First-principles data

When the Zn-N pair (Zn(In)–N(O)) in cubic indium oxide (charge +4, C1 symmetry, local vibrational mode: the 3rd highest of 4 found about its light atoms) is calculated with r²SCAN (remark: its lab check passed, but had no case like this; the defect has a further local mode, which wasn't calculated), the harmonic ¹⁴N → ¹⁵N isotope shift for the defect N atom is -6.3 cm-1. When F on N's site next to P on N's site in wurtzite GaN (P63mc) (charge +2, Cs symmetry, local vibrational mode: the highest of 4, in a phonon gap) is calculated with r²SCAN (remark: its lab check passed, but had no case like this), the isotopic frequency shift Δν in the harmonic approximation (nitrogen-15 replacing one nearby nitrogen-14) is -4.5 cm-1. When Be on Ga's site next to Si on Ga's site in β-Ga2O3 (C2/m) (charge 0, at a 4-fold site of Ga, C1 symmetry, local vibrational mode: the 3rd highest of 4) is calculated with r²SCAN (remark: its lab check passed, but had no case like this; may lie within the host's longitudinal optical band), the isotopic shift Δν in the harmonic approximation (³⁰Si relative to ²⁸Si at the Si atom of the defect) is -8.3 cm-1 and the ¹⁶O → ¹⁸O isotope shift of the harmonic frequency for an O atom 1.67 Å from the defect Si atom is -4.7 cm-1. We ran r²SCAN on the P-Al pair (P(Ge)–Al(Ge)) in α-quartz germanium dioxide (P3₁21) (charge 0, C1 symmetry, local vibrational mode: the 3rd highest of 12, mainly a stretch of O-P) (remark: its lab check passed, but had no case like this) and found that its ¹⁶O → ¹⁸O isotope shift of the harmonic frequency for an O atom 1.55 Å from the defect P atom is -37.6 cm-1.